When C18H26 in P-1 is calculated with r2SCAN+rVV10, the electron effective mass at 14° from c* is 0.92 m_0, the effective mass of electrons at an angle of 14° to the normal of the (100) plane is 3.5 m_0 and the me* at 17° from b is 7.6 m_0.
We ran r2SCAN+rVV10 on C14H15N3O4 in P-1 and found that its me* at 6° from b is 0.80 m_0, its me* at 30° from a is 9.4 m_0 and its me* at 12° from [10−1] is 15 m_0.
When Rb3AlO3 in C2/m is calculated with r2SCAN, the electron effective mass at 30° from c* is 0.39 m_0, the electron mass parallel to the b-axis is 0.39 m_0 and the me* at 30° from a is 0.45 m_0.
When NbK2CsO4 in I-42m is calculated with r2SCAN, the electron mass m* in the basal (ab) plane is 0.57 m_0 and the electron effective mass along [001] is 0.62 m_0.
We ran r2SCAN on ordered SrAgAs0.5P0.5 in P-6m2 and found that its electron mass m* in the basal (ab) plane is 0.042 m_0 and its electron effective mass along [001] is 0.32 m_0.
When CaNpO4 (calcium neptunate) in C2/m is calculated with r2SCAN, the electron m* (∥ a) is 5.3 m_0 and the electron mass parallel to the b-axis is 7.8 m_0.
We ran r2SCAN+rVV10 on C16H15NO3S2 in P-1 and found that its me* at 10° from [110] is 2.8 m_0, its me* at 19° from [101] is 9.9 m_0 and its me* at 15° from [011] is 31 m_0.
When Cs2SiSe2S in C2/m is calculated with r2SCAN+rVV10, the me* at 13° from [101] is 0.81 m_0, the electron mass parallel to the b-axis is 2.7 m_0 and the me* at 9° from [10−1] is 2.9 m_0.
When C6H8N4O4 in Cc is calculated with r2SCAN+rVV10, the me* (2° from [001]) is 4.2 m_0 and the effective mass of electrons at an angle of 2° to the normal of the (100) plane is 16 m_0.
We ran r2SCAN+rVV10 on C7H3BaNO4 in C2/c and found that its me* (19° from [001]) is 3.5 m_0, its electron mass parallel to the b-axis is 9.1 m_0 and its effective mass of electrons at an angle of 19° to the normal of the (100) plane is 9.7 m_0.
When SrZnO2 in P3121 is calculated with r2SCAN, the electron mass m* in the basal (ab) plane is 0.40 m_0 and the electron effective mass along [001] is 0.37 m_0.
When TiAl2Br8 in C2/c is calculated with r2SCAN+U+rVV10, the electron mass parallel to the b-axis is 15 m_0.
We ran r2SCAN+rVV10 on C18H26CuN4O4 in P-1 and found that its electron mass parallel to the b-axis is 18 m_0.
When Sr2Li3C6O6N6F in P63/m is calculated with r2SCAN, the electron mass m* in the basal (ab) plane is 23 m_0 and the electron effective mass along [001] is 1.9 m_0.
When Ba5O6H2 in P-3m1 is calculated with r2SCAN+rVV10, the electron mass m* in the basal (ab) plane is 0.59 m_0 and the electron effective mass along [001] is 6.8 m_0.
We ran r2SCAN+U on Ca2MnTiO6 in P21/c and found that its electron m* (∥ a) is 0.41 m_0, its electron mass parallel to the b-axis is 0.44 m_0 and its effective electron mass along c* is 22 m_0.
When IrPdSrO6 in P-31c is calculated with r2SCAN, the electron mass m* in the basal (ab) plane is 17 m_0.
When FeBa2TeO6 in C2/m is calculated with r2SCAN+U, the effective mass of electrons at an angle of 2° to the normal of the (100) plane is 0.57 m_0, the electron mass parallel to the b-axis is 0.58 m_0 and the me* (2° from [001]) is 0.60 m_0.
When RbBi(SCN)4 in P21212 is calculated with r2SCAN, the electron effective mass along [001] is 0.75 m_0, the electron mass parallel to the b-axis is 2.7 m_0 and the electron m* (∥ a) is 4.4 m_0.
We ran r2SCAN+rVV10 on C14H28Al4B2Br14N4 in P-1 and found that its electron effective mass at 6° from c* is 37 m_0.
When YSrBO4 in P21/m is calculated with r2SCAN, the electron effective mass along [001] is 0.69 m_0, the electron mass parallel to the b-axis is 0.86 m_0 and the effective electron mass along a* is 5.6 m_0.
We ran r2SCAN+rVV10 on AuAgCs4Br2 in I4/mmm and found that its electron mass m* in the basal (ab) plane is 0.33 m_0 and its electron effective mass along [001] is 10 m_0.
When Bi2Mg2Sr in I4/mmm is calculated with r2SCAN+rVV10, the electron mass m* in the basal (ab) plane is 0.43 m_0 and the electron effective mass along [001] is 0.20 m_0.
When GdH2Br in R-3m is calculated with r2SCAN+rVV10, the electron mass m* in the basal (ab) plane is 2.7 m_0 and the electron effective mass along [001] is 18 m_0.